## Zn2SSe (Cm), +1% uniaxial strain along [100]
r2SCAN results
hole mass (harmonic mean over directions): 0.424 m_e
energy relative to the unstrained cell: 0.610 meV/atom
uniaxial stress, positive in tension: 0.894 GPa

## hexagonal RbBeP (P6$_{3}$/mmc)
PET-OMAD-S (machine-learned potential) results
formation energy: -0.4 eV per atom